First-principles data

crystal & space group & functional & 400–700 nm absorption cross section per volume of a sphere in water in the small-particle limit [μm²/μm³] & 700–1350 nm absorption cross section per volume of a sphere in water in the small-particle limit [μm²/μm³] \\
\hline
CaNiAl4 & Cmcm & r2SCAN & 14 & 4.6 \\
YCu₅ & F4̄3m, #216 & r2SCAN & 19 & 7.0 \\
TaV6Mo5 & Cmmm & r2SCAN & 10 & 4.3 \\
Au₆Al₂Ge & C2/m, #12 & r2SCAN & 15 & 2.9 \\
CaLaSi₃ & Cmcm, #63 & r2SCAN & 16 & 7.0 \\
InIr4Te8 & F-43m & r2SCAN+rVV10 & 12 & 4.7 \\
Sc2CuAl3 & Pmm2 & r2SCAN & 18 & 5.4 \\
Au₇InGe₂ & I4/mmm, #139 & r2SCAN & 21 & 2.8 \\
Ba₂Pd₃InSb₄ & P4̄m2, #115 & r2SCAN+rVV10 & 19 & 9.0 \\
VMnSi4 & C2/m & r2SCAN & 5.4 & 3.5 \\
SrLa2Ru & P-3m1 & r2SCAN & 19 & 6.5 \\
SrNiRhSb₂ & P4/nmm, #129 & r2SCAN & 29 & 7.9 \\